DFT results

vacuum-separated ZrO2 (001) slab containing 6 cation planes and constructed from the non-centrosymmetric orthorhombic structure (space group Pca2_1), NH-for-O substitution on both sides, 2 per side per 27 Å² cell, polar c-axis, sides named by the as-cut polarization direction
functional: PBEsol on r2SCAN+rVV10 geometries
remark: not checked against measurements
relative energy of the parent bulk polymorph, referenced to bulk monoclinic P21/c: 52.3 meV per cation

Sc-doped rutile TiO2 with 2 Sc replacing Ti and 1 O vacancy per 8 formula units, lowest arrangement found, (110) film clamped to the lattice of IrO2, space group Imm2, the ideal rutile cell's axes a ≤ b, single domain at 0 K and fixed strain
functional: LDA
remark: the same calculation in r2SCAN+rVV10 missed its lab check; for one orientation of the dopants; undoped rutile TiO2 comes out much too soft
static relative permittivity εr (lowest principal value): 21.3
intermediate principal static relative permittivity: 42.9
max. principal static k-value: 56.8

unsupported puckered SnSe monolayer with two adjacent Se atoms removed from the same plane
functional: HSE06
remark: an unsure charge correction; a charge is only barely stable; such values missed their lab check
trap level Et − Ev (2+/+): 0.42 eV
trap depth Ec − Et (2+/+): 1.18 eV
ε(+2/+1) vs. vacuum: -4.35 eV

O vacancy near the o-Hf0.5Zr0.5O2(100)/a-SiO2 interface, 0.7 Å into orthorhombic Hf0.5Zr0.5O2 from interface 1, site bonded to 1 Hf + 1 Zr
functional: HSE06
remark: one site in one model; shallow levels aren't counted
stable charge state with the Fermi level at the VBM of orthorhombic Hf0.5Zr0.5O2: 2 e
favoured charge state with the Fermi level at the conduction band edge of orthorhombic Hf0.5Zr0.5O2: 0.00 e

alpha-quartz SiO2 in P3221, Al on Si's site next to F on O's site, charge +1, spin 1/2, about C1 symmetry, nucleus: O with 2 Si at 1.60 to 1.62 Å, 5.03 Å from the atom with the most spin
functional: HSE06
remark: HSE06, which gave the structure, may spread the hole too far
¹⁷O A_iso: -4.45 MHz
A_dip(¹⁷O) (A∥ = A_iso + 2A_dip): -3.25 MHz
¹⁷O CQ: -5.23 MHz
EFG asymmetry (Vxx − Vyy)/Vzz: 0.29
∫(ρ↑ − ρ↓) dV over the atom's Voronoi cell: 0.018 electrons
PAW-sphere s spin population of the atom: 0.001 electrons

magnesium-doped wurtzite BeO (16.7% of cation sites), fully relaxed, single Be40Mg8O48 SQS, single domain
functional: r²SCAN
remark: not checked against measurements
e33: 0.96 C m⁻²
e31: -0.39 C m⁻²
e15: -0.13 C m⁻²
e31,f: -0.69 C m⁻²

gaseous SiCl4
functional: PBE0-D3(BJ)
coordination bond length Si-Cl, central atom to ligand: 2.022 Å
intrinsic atomic orbital (IAO) charge of the central Si atom: 1.13 e
q_Bader(Si), central atom: 2.96 e

CdLaPd in P-62m, r2SCAN-optimized geometry
functional: PBEsol + Boltzmann transport with a constant mean free path
remark: the same calculation in r2SCAN missed its lab check
ordinary Hall coefficient for B ∥ a and ωcτ ≪ 1 at 295 K (RH < 0 for electrons): -1.40 ×10⁻¹⁰ m³/C
weak-field ordinary Hall constant at 295 K for a c-axis field (positive if hole-like): -1.88 ×10⁻¹⁰ m³/C
ordinary ⟨RH⟩ (295 K, B → 0, orientation average): -1.56 ×10⁻¹⁰ m³/C

diffusion of the Ni self-interstitial in bulk NiAl
functional: PBEsol
remark: the same calculation in r2SCAN missed its lab check
migration energy: 0.20 eV

Zr_W-V_Se defect pair in a free-standing 2H-WSe2 monolayer
functional: r2SCAN+rVV10
remark: not checked against measurements
formation energy when neutral (from hcp Zr, bcc W and solid Se): 1.52 eV

aqueous C5H10NO2S⁻, singlet; ligand, in any protonation state: L-methioninate
functional: ωB97M-V/SMD//B3LYP-D4 with 12 explicit outer waters
average summed intrinsic atomic orbital charge of the outer-sphere waters: -0.48 e

gas-phase formation of CH3SiCl(CH3)SiH3 and CH4 from SiCl(CH3)3 and SiH4 by silylation
functional: transition-state theory with Eckart tunneling on CCSD(T)//ωB97X-D3(BJ)
remark: not checked against measurements
log10 of the high-pressure-limit rate constant (cm³ molecule⁻¹ s⁻¹) at 100 °C: -57.7
log10 of the high-pressure-limit rate constant (cm³ molecule⁻¹ s⁻¹) at 200 °C: -48.5
log10 of the high-pressure-limit rate constant (cm³ molecule⁻¹ s⁻¹) at 300 °C: -42.3
log10 of the high-pressure-limit rate constant (cm³ molecule⁻¹ s⁻¹) at 400 °C: -38.0

bond scission in Mo(HI)(NH)I2* to give Mo(NH)I2* and HI* on a β-Mo2N(001) slab terminated by Mo and N atoms
functional: rev-vdW-DF2
remark: this method puts whole depositions too far uphill; a bond is so stretched that an adsorbate may be little more than its pieces; the program warned about an electronic state
energy of reaction with all species adsorbed separately: -0.17 eV

CH3CH(CH3)OH on Ni(111)
functional: detailed balance with unit sticking on optB88-vdW//rev-vdW-DF2
remark: the same calculation in rev-vdW-DF2 missed its lab check on binding energies
log₁₀ of the desorption rate coefficient in s⁻¹ at 200 °C: 8.6
log₁₀ of the desorption rate coefficient in s⁻¹ at 300 °C: 9.9
log₁₀ of the desorption rate coefficient in s⁻¹ at 400 °C: 10.8

TaF5 + SiH2Cl2 → TaClF4 + SiH2ClF TS (ligand exchange, gas phase), on the singlet potential energy surface
functional: ωB97X-D3(BJ)
modulus of the imaginary frequency ω‡: 175 cm⁻¹
total Hirshfeld charge of the reactant 1 fragment: -0.05 e

neodymium-doped ZrO2 in the polar Pca2_1 phase, Nd on 6.25% of cation sites with compensating V_O on 1.56% of O sites, σ = 0, Zr30Nd2O63 SQS (one configuration), homogeneous P reversal through Pbcm, O anions traversing the metal planes
functional: HSE06 on r2SCAN+rVV10 geometries
remark: 4f levels left out
calculated energy gap (at the transition state): 4.8 eV

1H-MoS2 monolayer, free-standing, with one top-side S point vacancy and one Pt atom, landing site when arriving from above, periodic 80-atom sheet
functional: r2SCAN+rVV10
HOMO energy relative to the vacuum level on the atom's side: -5.98 eV
lowest unoccupied level relative to vacuum on the atom side: -4.44 eV

amorphous In2O3, O atom (bonded to 4 In; 3.70 Å from the defect) at an O vacancy holding one H (charge +1; as H on metal; the missing O was bonded to 4 In; nearest metals In at 2.0 Å, In at 2.1 Å, In at 2.4 Å, In at 2.4 Å and In at 3.7 Å)
functional: HSE06 on r2SCAN geometries
remark: such values missed their lab check; a learned potential made the glass
¹⁷O quadrupolar coupling constant C_Q: 3.64 MHz

H/Si(111) at a coverage of one H on every top-layer Si atom, etch step (*Si)GeH2(OH) + H2O(g) → *SiH + GeH2(OH)2(g) (H2O breaking the last Ge-Si back bond), simulation cell of 1.15 nm²
functional: HSE06-D3(BJ)//r2SCAN+rVV10 with a CCSD(T) cluster correction
remark: r2SCAN+rVV10 missed its lab check on barriers; the reference surface relaxed to a lower form
activation energy from the adsorbed state: 1.99 eV
TS energy relative to isolated reactants: 1.66 eV
backward activation energy Ea,b (adsorbed products as reference): 1.70 eV

SiCl2N(CH3)2 on the Si-terminated (10-12) surface of NbSi2
functional: r2SCAN+rVV10//rev-vdW-DF2
remark: the same calculation in rev-vdW-DF2 missed its lab check
formation energy w.r.t. CH4(g), NH3(g), SiH4(g), HCl(g) and H2(g): -1.78 eV

atomic Cl adsorbed on hydroxylated α-Al2O3(0001), with 15.3 bridging OH per nm², adsorbate density 0.73 nm^-2
functional: r2SCAN+rVV10
net charge of the adsorbed species by Bader partitioning: -0.33 e
adsorption-induced vacuum level shift: 0.58 eV
size of the Hirshfeld-partitioned spin moment on the adsorbed species: 0.60 μ_B

dicobalt hexacarbonyl tert-butylacetylene adsorbed on β-Si3N4(0001) with 6.0 NH2 and 6.0 NH per nm², undissociated, 0.67 molecules/nm²
functional: RPBE-D3//r2SCAN+rVV10
remark: not checked against measurements
adsorption energy (negative if bound): -0.90 eV

N vacancy close to the interface between SiO2 and the underlying Si3N4, site in the amorphous Si3N4 film, 3.1 Å off interface 1, CN = 3 (Si)
functional: HSE06
remark: one site in one model
net magnetic moment (spin only) in charge state +1: 0.00 μ_B
smallest Si-Si interatomic distance across the vacant site (charge state +1): 2.82 Å

BN in F-43m, C on N's site next to S on N's site, charge +1, Cs symmetry, atom: the defect's C, with 4 B as neighbours
functional: PBEsol at r2SCAN's lattice
ωE (stiffest axis, all other atoms clamped, 96-site cell, 1 k-point): 975 cm⁻¹

bulk ZrF4 in C2/c, etch reaction ZrF4(s) + 3 H2(g) → ZrH3F(g) + 3 HF(g)
functional: rev-vdW-DF2//r2SCAN+rVV10
remark: only r2SCAN+rVV10 has a lab check's verdict
energy of the overall reaction per atom removed: 8.89 eV

gas-phase reaction e + IrO2Br2 → IrO2Br + Br⁺ + 2e
functional: r2SCAN-D4//ωB97X-D3(BJ)
remark: not checked against measurements
0 K thermochemical threshold energy: 13.10 eV

amorphous In-Ga-Zn-O (In:Ga:Zn = 4:2:3), nearest metal to an H on metal at an O vacancy holding one H (charge +1)
functional: r²SCAN
remark: such values missed their lab check; a learned potential made the glass; some sites include a lasting rearrangement of the glass
absolute ⁶⁷Zn C_Q (mean of 4 sites where that metal is Zn): 21.3 MHz
min abs(C_Q) of ⁶⁷Zn over 4 sites where the atom is Zn: 16.7 MHz
maximum magnitude of the ⁶⁷Zn quadrupolar coupling constant C_Q over 4 sites where that atom is Zn: 26.8 MHz
1σ scatter of absolute ⁶⁷Zn C_Q values over 4 sites occupied by Zn: 4.9 MHz
⁷¹Ga QCC magnitude (C_Q), avg. of 7 sites where the metal is Ga: 20.7 MHz
minimum magnitude of C_Q(⁷¹Ga) over 7 such Ga sites: 11.3 MHz

gas-phase dissociative electron attachment e⁻ + GaMe2I → GaMeI⁻ + CH3
functional: PBE0-D3(BJ)//ωB97X-D3(BJ)
remark: not checked against measurements
0 K thermochemical threshold energy: 1.04 eV

amorphous In-Ga-Zn-O (In:Ga:Zn = 2:1:3), In atom (bonded to 4 O and 1 H; to 5 O without the defect; 1.79 Å from the defect) at an O vacancy holding one H (charge -1; as H on metal; the missing O was bonded to 2 In and 2 Zn; nearest metals Zn at 1.9 Å, In at 1.9 Å, Zn at 2.3 Å, In at 2.6 Å and Zn at 3.7 Å)
functional: r²SCAN
remark: not checked against measurements; a learned potential made the glass; it may ionize in a larger cell; metals trap two of the electrons, and in HSE06 such forms are almost never as stable as charge +1; without the cell's charged background, about 0.2 eV higher per unit of positive charge; with the core hole its sign may differ
initial-state In 1s core-level shift (CLS) from the mean In binding energy in the defect-free film: 0.15 eV
ΔEB(In 1s, initial state) with respect to the same site in the defect-free cell: 0.39 eV

SiO2/Si(110) stack, Si vacancy (charge -1; spin moment 1 μB; 1.0 Å into the Si from the interface; nearest its centre are O at 1.5 Å, Si at 2.1 Å and Si at 2.2 Å) in a stack
functional: PBEsol on HSE06 geometries
remark: atoms' shifts narrowly missed their lab check; one small model of the interface
defect-induced initial-state ΔEB(O 1s) for one atom at a distance of 3.8 Å from the defect center: -0.05 eV
defect-induced initial-state ΔEB(Si 2p) for one atom at a distance of 3.9 Å from the defect center: -0.43 eV
defect-induced initial-state ΔEB(O 1s) for one atom at a distance of 4.0 Å from the defect center: -0.28 eV
defect-induced initial-state ΔEB(Si 2p) for one atom at a distance of 4.0 Å from the defect center: -0.44 eV

amorphous In-Ga-Zn-O (In:Ga:Zn = 1:1:4), O atom (bonded to 4 Zn; 3.73 Å from the defect) at interstitial H (charge -1; as a hydroxyl; nearest metals Zn at 2.5 Å, Zn at 2.5 Å, Zn at 2.5 Å, Zn at 2.6 Å and Zn at 3.1 Å)
functional: HSE06 on r2SCAN geometries
remark: such values missed their lab check; a learned potential made the glass; metals trap two of the electrons, and in HSE06 such forms are almost never as stable as charge +1
¹⁷O quadrupolar coupling constant C_Q: 2.36 MHz

GaN in P63mc, shear displacement of 1/3[1-100] across the (0001) slip plane, glide set, biaxially compressed by 2% parallel to the slip plane
functional: LDA on r2SCAN geometries
remark: not checked against measurements
unstable stacking energy, atoms relaxed only perpendicular to the fault plane: 2147 mJ/m²
γ-surface energy at the full slip vector, atoms relaxed only perpendicular to the slip plane: 37.7 mJ/m²